Simulation summary

| Compound | Space group | Case | Theory | Vacuum work function [eV] | experimental value |
|---|---|---|---|---|---|
| Mn(1 0 0) slab | No. 213 | terminated by 2 Mn, with Mn beneath | r2SCAN | 3.87 | Mn (I-43m): work function 3.8 eV (photoelectric) |
| Sm2Co7B3 | P6/mmm | (0001) surface, ending in 3 Co over Sm | r2SCAN | 4.60 | - |